First-principles data

| compound | symmetry | method | result |
|---|---|---|---|
| ZnRu5Sc2Si2 | P4/mbm | DFT (r2SCAN) | occupation n_3p per Si atom 2.7; barycentre of the filled part of the Si 3p band referenced to the Fermi energy -4.21 eV |
| C12H16Cl2O2 | P21/c | r2SCAN+rVV10 | dNN(C–H) 1.08 Å; dNN(C–O) 1.36 Å; dNN(C–Cl) 1.82 Å |
| Pt6NiNb | Fmmm | DFT (r2SCAN) | mean Bader effective charge QB of Nb 1.69 e; mean Bader effective charge QB of Ni 0.32 e; mean Bader effective charge QB of Pt -0.33 e |
| Ga2NiCo | Cmcm | DFT (r2SCAN) | mean Bader effective charge QB of Co -0.26 e; mean Bader effective charge QB of Ni -0.37 e; mean Bader effective charge QB of Ga 0.32 e |
| CoSb2O6 | P-31m | r2SCAN+U | K0 144 GPa |
| InZrSc2B | P4/mmm | DFT (r2SCAN) | magnitude of the Zr quadrupole coupling constant 110 MHz; maximum zirconium nuclear quadrupole resonance (NQR) frequency 33.1 MHz; principal EFG component Vzz at the In site -0.16 ×10²¹ V/m²; In quadrupolar asymmetry parameter ηQ 0.00; magnitude of the In quadrupole coupling constant 3.01 MHz; maximum indium nuclear quadrupole resonance (NQR) frequency 0.502 MHz |
| Pd2Ca3Ge4 | C2/m | DFT (r2SCAN) | orbital-resolved DOS at EF for Ca 3d (eV⁻¹ per Ca atom) 0.33; orbital-resolved DOS at EF for Pd 4d (eV⁻¹ per Pd atom) 0.27; orbital-resolved DOS at EF for Ge 4s (eV⁻¹ per Ge atom) 0.031; orbital-resolved DOS at EF for Ge 4p (eV⁻¹ per Ge atom) 0.47 |
| C6H20N2S6 | P2/c | r2SCAN+rVV10 | calculated band gap 2.05 eV |
| Os2PuSi2 | I4/mmm | DFT (r2SCAN) | real permittivity ε′ at 633 nm 2.4; dielectric loss factor ε″ at 633 nm wavelength 14 |
| GaMg3 | Pm-3m | DFT (r2SCAN) | dNN(Mg–Ga) 3.05 Å; shortest Mg–Mg distance 3.05 Å |
| C4H12Cl4FeP | P63mc | r2SCAN+rVV10 | mean Bader effective charge QB of Fe 1.53 e; mean Bader effective charge QB of C -0.78 e; mean Bader effective charge QB of P 2.88 e; mean Bader effective charge QB of H 0.09 e; mean Bader effective charge QB of Cl -0.60 e |
| Ti2Mg2SrO7 | Imm2 | hybrid DFT (HSE06) | calculated band gap 3.77 eV |